Relaxed structures from a DFT study of Zn at the coincidence interface of Rh(111) with Ta-terminated WC-type TaN(0001)

They can include metastable forms and reference structures, such as a clean host or a free molecule. Learned potentials proposed many of the starting structures, and made any amorphous part.

A slab (N39Rh96Ta52Zn, net moment 4.9 μB), relaxed in r2SCAN with the first 42 atoms held:
188
Lattice="10.7495 0 0 -5.3747 9.3093 0 0 0 34.85" pbc="T T F"
N 0.803 2.876 13.643
N 3.677 3.555 13.647
N -1.272 5.027 13.647
N 1.627 5.719 13.626
N 4.501 6.427 13.643
N -0.423 7.855 13.643
N 2.477 8.576 13.647
N 10.725 0.002 13.669
N 2.876 0.699 13.669
N 5.783 1.403 13.678
N 8.663 2.167 13.678
N 6.561 4.279 13.678
N -3.345 7.148 13.669
Ta 4.581 0.181 15.133
Ta 7.5 0.917 15.143
Ta -0.427 1.738 15.133
Ta 2.408 2.373 15.134
Ta 5.281 3.034 15.143
Ta 8.224 3.897 15.143
Ta 0.376 4.587 15.11
Ta 3.234 5.202 15.11
Ta 6.103 5.931 15.133
Ta -1.661 6.716 15.134
Ta 1.272 7.369 15.11
Ta 4.135 8.069 15.134
Ta -3.747 8.822 15.115
Rh 1.627 5.719 17.247
Rh 1.612 1.021 17.314
Rh 0.365 3.272 17.317
Rh 3.107 3.513 17.302
Rh -1.023 5.542 17.302
Rh 4.377 5.85 17.317
Rh 0.139 8.036 17.317
Rh -2.434 8.082 17.314
Rh 2.798 8.104 17.302
Rh 5.704 8.055 17.314
Rh 9.627 0.943 17.37
Rh 4.24 1.18 17.37
Rh 7.139 5.726 17.37
Rh 6.875 1.106 17.512
Rh 8.373 3.261 17.512
Rh 5.757 3.482 17.512
Zn 4.523 6.438 4.485
Ta 4.522 0.229 6.502
Ta 7.409 0.955 6.507
Ta -0.444 1.664 6.505
Ta 2.449 2.366 6.504
Ta 5.343 3.112 6.494
Ta 8.247 3.811 6.505
Ta 0.385 4.52 6.501
Ta 3.249 5.209 6.5
Ta 6.22 5.945 6.504
Ta -1.67 6.675 6.505
Ta 1.233 7.387 6.489
Ta 4.095 8.152 6.502
Ta -3.76 8.808 6.494
N 10.728 0.001 7.971
N 2.867 0.701 7.963
N 5.759 1.426 7.965
N 8.654 2.142 7.974
N 0.798 2.851 7.97
N 3.693 3.555 7.968
N 6.594 4.279 7.972
N -1.265 5.003 7.971
N 1.616 5.718 7.965
N 4.522 6.436 7.955
N -3.322 7.157 7.97
N -0.436 7.869 7.961
N 2.444 8.594 7.968
Ta 4.522 0.228 9.368
Ta 7.415 0.948 9.374
Ta -0.439 1.663 9.374
Ta 2.455 2.374 9.37
Ta 5.348 3.091 9.37
Ta 8.241 3.81 9.375
Ta 0.386 4.527 9.367
Ta 3.282 5.242 9.36
Ta 6.172 5.958 9.367
Ta -1.68 6.676 9.37
Ta 1.215 7.392 9.362
Ta 4.109 8.106 9.364
Ta -3.747 8.822 9.369
N 2.869 0.703 10.81
N 5.764 1.422 10.812
N 8.655 2.143 10.815
N 0.8 2.855 10.806
N 3.696 3.566 10.805
N 6.585 4.285 10.813
N -1.272 5.005 10.807
N 1.628 5.72 10.796
N 4.521 6.435 10.8
N -3.338 7.151 10.81
N -0.438 7.868 10.804
N 2.458 8.587 10.805
N 5.349 9.302 10.811
Ta 4.528 0.224 12.25
Ta 2.456 2.373 12.246
Ta 0.384 4.53 12.236
Ta 3.279 5.237 12.234
Ta 6.167 5.955 12.249
Ta -1.685 6.675 12.246
Ta 1.219 7.391 12.235
Ta 4.111 8.11 12.245
Ta 7.423 0.948 12.256
Ta -0.439 1.67 12.251
Ta 5.347 3.086 12.255
Ta 8.236 3.815 12.257
Ta -3.748 8.822 12.25
Rh 0.275 0.276 19.592
Rh 2.964 0.301 19.591
Rh 5.602 0.265 19.64
Rh 8.289 0.277 19.634
Rh -1.012 2.578 19.64
Rh 1.667 2.635 19.599
Rh 4.332 2.67 19.633
Rh -2.366 4.899 19.634
Rh 0.313 4.918 19.601
Rh 2.975 4.98 19.601
Rh 5.665 5.003 19.641
Rh -1.064 7.225 19.601
Rh -3.733 7.269 19.592
Rh 1.59 7.256 19.601
Rh 4.276 7.295 19.6
Rh 7.001 2.615 19.704
Rh 0.301 1.825 21.802
Rh 2.977 1.842 21.803
Rh 5.646 1.841 21.83
Rh 8.348 1.828 21.829
Rh -1.043 4.145 21.812
Rh 1.642 4.163 21.799
Rh 4.322 4.191 21.812
Rh 7.009 4.175 21.83
Rh -2.405 6.486 21.803
Rh 0.272 6.481 21.799
Rh 2.964 6.508 21.799
Rh 5.66 6.517 21.802
Rh -3.748 8.821 21.792
Rh -1.083 8.812 21.803
Rh 1.6 8.816 21.812
Rh 4.307 8.824 21.803
Rh 1.632 1.062 24.012
Rh 4.31 1.056 24.011
Rh 7.001 1.059 24.013
Rh 9.699 1.062 24.01
Rh 0.293 3.39 24.007
Rh 2.974 3.392 24.005
Rh 5.657 3.394 24.013
Rh 8.351 3.391 24.013
Rh -1.059 5.715 24.005
Rh 1.628 5.718 23.997
Rh 4.312 5.725 24.007
Rh 7 5.726 24.011
Rh -2.406 8.043 24.012
Rh 0.28 8.038 24.007
Rh 2.969 8.046 24.005
Rh 5.659 8.049 24.012
Rh 0.285 0.288 26.194
Rh 2.969 0.286 26.194
Rh 5.656 0.286 26.188
Rh 8.346 0.288 26.187
Rh -1.059 2.615 26.187
Rh 1.629 2.614 26.19
Rh 4.313 2.613 26.187
Rh 7.001 2.615 26.187
Rh -2.406 4.944 26.187
Rh 0.283 4.941 26.187
Rh 2.97 4.943 26.186
Rh 5.656 4.944 26.188
Rh -3.75 7.271 26.194
Rh -1.064 7.268 26.19
Rh 1.625 7.269 26.187
Rh 4.313 7.273 26.189
Rh 0.288 1.841 28.345
Rh 2.977 1.838 28.346
Rh 5.662 1.837 28.342
Rh 8.349 1.84 28.342
Rh -1.057 4.165 28.341
Rh 1.632 4.166 28.34
Rh 4.318 4.167 28.341
Rh 7.004 4.166 28.342
Rh -2.403 6.492 28.345
Rh 0.286 6.492 28.341
Rh 2.973 6.495 28.34
Rh 5.659 6.494 28.345
Rh -3.745 8.821 28.349
Rh -1.056 8.818 28.345
Rh 1.629 8.82 28.341
Rh 4.317 8.823 28.346

A slab (N39Rh95Ta52Zn, net moment 3.3 μB), relaxed in r2SCAN with the first 42 atoms held:
187
Lattice="10.7495 0 0 -5.3747 9.3093 0 0 0 34.85" pbc="T T F"
N 0.803 2.876 13.643
N 3.677 3.555 13.647
N -1.272 5.027 13.647
N 1.627 5.719 13.626
N 4.501 6.427 13.643
N -0.423 7.855 13.643
N 2.477 8.576 13.647
N 10.725 0.002 13.669
N 2.876 0.699 13.669
N 5.783 1.403 13.678
N 8.663 2.167 13.678
N 6.561 4.279 13.678
N -3.345 7.148 13.669
Ta 4.581 0.181 15.133
Ta 7.5 0.917 15.143
Ta -0.427 1.738 15.133
Ta 2.408 2.373 15.134
Ta 5.281 3.034 15.143
Ta 8.224 3.897 15.143
Ta 0.376 4.587 15.11
Ta 3.234 5.202 15.11
Ta 6.103 5.931 15.133
Ta -1.661 6.716 15.134
Ta 1.272 7.369 15.11
Ta 4.135 8.069 15.134
Ta -3.747 8.822 15.115
Rh 1.627 5.719 17.247
Rh 1.612 1.021 17.314
Rh 0.365 3.272 17.317
Rh 3.107 3.513 17.302
Rh -1.023 5.542 17.302
Rh 4.377 5.85 17.317
Rh 0.139 8.036 17.317
Rh -2.434 8.082 17.314
Rh 2.798 8.104 17.302
Rh 5.704 8.055 17.314
Rh 9.627 0.943 17.37
Rh 4.24 1.18 17.37
Rh 7.139 5.726 17.37
Rh 6.875 1.106 17.512
Rh 8.373 3.261 17.512
Rh 5.757 3.482 17.512
Ta 4.521 0.229 6.504
Ta 7.415 0.946 6.505
Ta -0.44 1.661 6.504
Ta 2.454 2.376 6.503
Ta 5.349 3.093 6.505
Ta 8.241 3.809 6.505
Ta 0.386 4.525 6.5
Ta 3.281 5.241 6.5
Ta 6.175 5.957 6.504
Ta -1.681 6.674 6.503
Ta 1.214 7.391 6.5
Ta 4.108 8.107 6.503
Ta -3.748 8.822 6.505
N 2.868 0.705 7.97
N 5.762 1.422 7.971
N 8.656 2.139 7.971
N 0.8 2.854 7.968
N 3.695 3.569 7.968
N 6.588 4.287 7.971
N -1.269 5.003 7.968
N 1.627 5.719 7.964
N 4.522 6.436 7.968
N -3.335 7.152 7.97
N -0.441 7.868 7.968
N 2.455 8.585 7.968
N 5.349 9.301 7.97
Ta 4.522 0.228 9.37
Ta 7.417 0.946 9.371
Ta -0.44 1.663 9.37
Ta 2.455 2.376 9.367
Ta 5.348 3.092 9.371
Ta 8.241 3.81 9.371
Ta 0.386 4.526 9.363
Ta 3.281 5.241 9.363
Ta 6.174 5.957 9.37
Ta -1.682 6.674 9.367
Ta 1.215 7.391 9.363
Ta 4.109 8.107 9.367
Ta -3.748 8.822 9.37
N 2.87 0.704 10.811
N 5.765 1.421 10.812
N 8.655 2.143 10.812
N 0.8 2.855 10.804
N 3.696 3.566 10.805
N 6.585 4.285 10.812
N -1.272 5.005 10.805
N 1.627 5.719 10.796
N 4.521 6.435 10.804
N -3.337 7.151 10.811
N -0.44 7.867 10.804
N 2.458 8.588 10.805
N 5.349 9.303 10.81
Ta -0.439 1.67 12.25
Ta 2.456 2.373 12.246
Ta 0.384 4.53 12.235
Ta 3.279 5.237 12.235
Ta -1.685 6.675 12.246
Ta 1.219 7.39 12.235
Ta 4.111 8.11 12.246
Ta 4.528 0.224 12.25
Ta 7.423 0.948 12.256
Ta 5.347 3.086 12.256
Ta 8.236 3.815 12.256
Ta 6.167 5.955 12.25
Ta -3.748 8.822 12.251
Rh 0.277 0.277 19.591
Rh 2.965 0.301 19.59
Rh 5.603 0.267 19.64
Rh 8.29 0.278 19.634
Rh -1.012 2.579 19.64
Rh 1.668 2.636 19.598
Rh 4.335 2.671 19.633
Rh -2.365 4.899 19.634
Rh 0.314 4.92 19.601
Rh 2.976 4.981 19.6
Rh 5.668 5.004 19.64
Rh -1.062 7.225 19.598
Rh -3.732 7.271 19.591
Rh 1.592 7.257 19.6
Rh 4.277 7.297 19.598
Rh 7.003 2.616 19.714
Rh 0.306 1.827 21.799
Rh 2.977 1.844 21.799
Rh 5.646 1.841 21.837
Rh 8.353 1.828 21.837
Rh -1.04 4.148 21.81
Rh 1.644 4.165 21.796
Rh 4.323 4.194 21.809
Rh 7.01 4.179 21.838
Rh -2.402 6.49 21.8
Rh 0.274 6.483 21.796
Rh 2.966 6.51 21.796
Rh 5.66 6.52 21.799
Rh -3.746 8.823 21.797
Rh -1.082 8.811 21.799
Rh 1.601 8.816 21.81
Rh 4.31 8.825 21.799
Rh 1.633 1.062 24.014
Rh 4.316 1.06 23.998
Rh 7.003 1.059 24.016
Rh 9.696 1.066 23.998
Rh 0.294 3.389 24.006
Rh 2.975 3.392 24.003
Rh 5.656 3.397 24.016
Rh 8.355 3.393 24.016
Rh -1.058 5.718 24.004
Rh 1.63 5.72 23.996
Rh 4.316 5.728 24.006
Rh 7.002 5.722 23.998
Rh -2.406 8.046 24.015
Rh 0.28 8.041 24.006
Rh 2.973 8.048 24.003
Rh 5.662 8.051 24.014
Rh 0.301 0.282 26.208
Rh 2.959 0.28 26.208
Rh 5.651 0.291 26.181
Rh 8.355 0.293 26.18
Rh -1.056 2.609 26.181
Rh 1.632 2.609 26.189
Rh 4.315 2.607 26.18
Rh 7.003 2.617 26.193
Rh 0.283 4.942 26.182
Rh 2.975 4.943 26.181
Rh 5.664 4.95 26.181
Rh -2.41 4.951 26.18
Rh -3.748 7.288 26.208
Rh -1.067 7.273 26.19
Rh 1.627 7.273 26.182
Rh 4.321 7.277 26.189
Rh 5.655 1.833 28.339
Rh 8.361 1.837 28.338
Rh 0.288 1.863 28.342
Rh 2.982 1.86 28.343
Rh -1.056 4.167 28.339
Rh 1.634 4.166 28.337
Rh 4.32 4.168 28.34
Rh 7.006 4.179 28.338
Rh -2.386 6.482 28.342
Rh 0.286 6.493 28.338
Rh 2.977 6.499 28.336
Rh 5.645 6.484 28.343
Rh -1.035 8.814 28.342
Rh 1.632 8.823 28.339
Rh 4.302 8.818 28.342
Zn -3.742 8.823 28.486

A slab (N39Rh95Ta52Zn, net moment 3.3 μB), relaxed in r2SCAN with the first 42 atoms held:
187
Lattice="10.7495 0 0 -5.3747 9.3093 0 0 0 34.85" pbc="T T F"
N 0.803 2.876 13.643
N 3.677 3.555 13.647
N -1.272 5.027 13.647
N 1.627 5.719 13.626
N 4.501 6.427 13.643
N -0.423 7.855 13.643
N 2.477 8.576 13.647
N 10.725 0.002 13.669
N 2.876 0.699 13.669
N 5.783 1.403 13.678
N 8.663 2.167 13.678
N 6.561 4.279 13.678
N -3.345 7.148 13.669
Ta 4.581 0.181 15.133
Ta 7.5 0.917 15.143
Ta -0.427 1.738 15.133
Ta 2.408 2.373 15.134
Ta 5.281 3.034 15.143
Ta 8.224 3.897 15.143
Ta 0.376 4.587 15.11
Ta 3.234 5.202 15.11
Ta 6.103 5.931 15.133
Ta -1.661 6.716 15.134
Ta 1.272 7.369 15.11
Ta 4.135 8.069 15.134
Ta -3.747 8.822 15.115
Rh 1.627 5.719 17.247
Rh 1.612 1.021 17.314
Rh 0.365 3.272 17.317
Rh 3.107 3.513 17.302
Rh -1.023 5.542 17.302
Rh 4.377 5.85 17.317
Rh 0.139 8.036 17.317
Rh -2.434 8.082 17.314
Rh 2.798 8.104 17.302
Rh 5.704 8.055 17.314
Rh 9.627 0.943 17.37
Rh 4.24 1.18 17.37
Rh 7.139 5.726 17.37
Rh 6.875 1.106 17.512
Rh 8.373 3.261 17.512
Rh 5.757 3.482 17.512
Ta 4.521 0.229 6.504
Ta 7.415 0.946 6.505
Ta -0.44 1.661 6.504
Ta 2.454 2.376 6.503
Ta 5.349 3.093 6.505
Ta 8.241 3.809 6.505
Ta 0.386 4.525 6.5
Ta 3.281 5.241 6.5
Ta 6.175 5.957 6.504
Ta -1.681 6.674 6.503
Ta 1.214 7.391 6.5
Ta 4.108 8.107 6.503
Ta -3.748 8.822 6.505
N 2.868 0.705 7.97
N 5.762 1.422 7.971
N 8.656 2.139 7.971
N 0.8 2.854 7.968
N 3.695 3.569 7.968
N 6.588 4.287 7.971
N -1.269 5.003 7.968
N 1.627 5.719 7.964
N 4.522 6.436 7.968
N -3.335 7.152 7.97
N -0.441 7.868 7.968
N 2.455 8.585 7.968
N 5.349 9.301 7.97
Ta 4.522 0.228 9.37
Ta 7.417 0.946 9.371
Ta -0.44 1.663 9.37
Ta 2.455 2.376 9.367
Ta 5.348 3.092 9.371
Ta 8.241 3.81 9.371
Ta 0.386 4.526 9.363
Ta 3.281 5.241 9.363
Ta 6.174 5.958 9.37
Ta -1.682 6.674 9.367
Ta 1.215 7.391 9.363
Ta 4.109 8.107 9.367
Ta -3.748 8.822 9.37
N 2.87 0.704 10.811
N 5.765 1.421 10.812
N 8.655 2.143 10.812
N 0.8 2.855 10.804
N 3.696 3.566 10.805
N 6.585 4.285 10.812
N -1.272 5.005 10.805
N 1.627 5.719 10.796
N 4.521 6.435 10.804
N -3.337 7.151 10.811
N -0.44 7.867 10.804
N 2.458 8.588 10.805
N 5.349 9.303 10.811
Ta -0.439 1.67 12.25
Ta 2.456 2.373 12.246
Ta 0.384 4.53 12.235
Ta 3.279 5.237 12.235
Ta -1.685 6.675 12.246
Ta 1.219 7.391 12.235
Ta 4.111 8.11 12.246
Ta 4.528 0.224 12.25
Ta 7.423 0.948 12.256
Ta 5.347 3.086 12.256
Ta 8.236 3.815 12.256
Ta 6.167 5.955 12.25
Ta -3.748 8.822 12.251
Rh 0.278 0.279 19.591
Rh 2.965 0.303 19.591
Rh 5.6 0.269 19.639
Rh 8.291 0.285 19.639
Rh -1.009 2.581 19.637
Rh 1.669 2.637 19.599
Rh 4.333 2.672 19.633
Rh -2.364 4.901 19.639
Rh 0.315 4.92 19.598
Rh 2.977 4.98 19.6
Rh 5.669 5.004 19.638
Rh -1.063 7.227 19.597
Rh -3.731 7.272 19.589
Rh 1.59 7.256 19.606
Rh 4.283 7.294 19.606
Rh 7 2.618 19.701
Rh 0.302 1.829 21.802
Rh 2.978 1.845 21.802
Rh 5.648 1.845 21.83
Rh 8.351 1.826 21.825
Rh -1.044 4.149 21.815
Rh 1.642 4.166 21.798
Rh 4.325 4.194 21.812
Rh 7.013 4.178 21.833
Rh -2.403 6.486 21.806
Rh 0.276 6.486 21.793
Rh 2.966 6.511 21.796
Rh 5.659 6.522 21.797
Rh -3.746 8.823 21.792
Rh -1.082 8.814 21.802
Rh 1.601 8.818 21.808
Rh 4.308 8.827 21.8
Rh 1.634 1.065 24.013
Rh 4.312 1.059 24.012
Rh 7.002 1.061 24.01
Rh 9.701 1.064 24.008
Rh 0.286 3.398 24.01
Rh 2.976 3.395 24.005
Rh 5.667 3.403 24.017
Rh 8.353 3.388 24.012
Rh -1.052 5.722 24.003
Rh 1.63 5.721 23.996
Rh 4.313 5.728 24.005
Rh 6.996 5.731 24.011
Rh -2.404 8.036 24.015
Rh 0.282 8.042 24.005
Rh 2.971 8.049 24.003
Rh 5.66 8.052 24.009
Rh 0.287 0.293 26.191
Rh 2.971 0.288 26.198
Rh 5.657 0.29 26.185
Rh 8.348 0.288 26.178
Rh -1.056 2.612 26.192
Rh 1.629 2.617 26.194
Rh 4.315 2.617 26.191
Rh 7.001 2.612 26.19
Zn -2.404 4.946 26.177
Rh 0.289 4.946 26.19
Rh 2.972 4.944 26.184
Rh 5.653 4.948 26.191
Rh -3.753 7.279 26.198
Rh -1.058 7.275 26.193
Rh 1.629 7.273 26.178
Rh 4.313 7.277 26.181
Rh 0.287 1.844 28.345
Rh 2.978 1.841 28.346
Rh 5.666 1.841 28.341
Rh 8.35 1.845 28.335
Rh -1.063 4.173 28.317
Rh 1.633 4.172 28.34
Rh 4.321 4.173 28.342
Rh 7.013 4.174 28.316
Rh -2.402 6.487 28.32
Rh 0.285 6.494 28.333
Rh 2.974 6.498 28.334
Rh 5.663 6.496 28.339
Rh -3.746 8.822 28.35
Rh -1.054 8.82 28.345
Rh 1.63 8.824 28.334
Rh 4.318 8.826 28.339
